First-principles data

| Crystal | Symmetry | Theory | Remark | Computed electronic band gap [eV] |
|---|---|---|---|---|
| orthorhombic CuHgSeCl | Pbam, no. 55 | HSE06 hybrid DFT | - | 1.57 |
| Cs4HoY3Se8 | R-3m | HSE06 hybrid DFT | 4f levels left out | 2.61 |
| CaZn3V4O12 | P-1 | HSE06 hybrid DFT | - | 2.09 |
| rhombohedral Eu6ReO12 | R-3, no. 148 | r2SCAN meta-GGA | - | 0.00 |
| orthorhombic Bi2CoRuO8 | Cmmm, no. 65 | HSE06 hybrid DFT | - | 0.76 |
| triclinic C21H14BrFO2S | P-1, no. 2 | HSE06 hybrid DFT | - | 3.30 |
| SrO3 | Aea2 | GW (G₀W₀@r²SCAN) | - | 5.84 |
| cubic KBa4Sb3O12 | Im-3m, no. 229 | HSE06 hybrid DFT | - | 3.92 |
| monoclinic Tl3La2PmS6 | C2/m, no. 12 | r²SCAN+rVV10 | 4f levels left out | 2.08 |
| monoclinic Cs2CeI4Cl2 | C2/m, no. 12 | HSE06 hybrid DFT | - | 1.86 |
| tetragonal La2Y2CBi2 | I4/mmm, no. 139 | r²SCAN+rVV10 | - | 0.00 |
| monoclinic Sc6AsS3 | P21/m, no. 11 | r2SCAN meta-GGA | - | 0.00 |
| tetragonal SrLaVO4 | I4mm, no. 107 | HSE06 hybrid DFT | - | 1.98 |
| ZrTi2Fe4As4 | Pm | HSE06 hybrid DFT | - | 0.00 |
| trigonal CuZnPdF6 | P-31c, no. 163 | HSE06 hybrid DFT | - | 3.22 |
| triclinic C8H14CdCl2N6O2 | P-1, no. 2 | r²SCAN+rVV10 | - | 4.35 |
| orthorhombic LaPdAs2 | Cmcm, no. 63 | r2SCAN meta-GGA | - | 0.00 |
| EuBiO2F | P21/m | HSE06 hybrid DFT | - | 0.00 |
| Y6Se5 | C2/m | HSE06 hybrid DFT | - | 0.00 |
| schmitterite (UTeO5) | Pbcm, no. 57 | HSE06 hybrid DFT | - | 3.84 |
| orthorhombic KNa2MgH5 | Immm, no. 71 | HSE06 hybrid DFT | - | 3.92 |
| monoclinic CsRb2OsCl8 | P2/m, no. 10 | HSE06 hybrid DFT | - | 0.61 |
| In4SnTe3 | I4/mcm | HSE06 hybrid DFT | - | 0.00 |
| orthorhombic Sr3Ti2O6 | Immm, no. 71 | r²SCAN+U | - | 0.00 |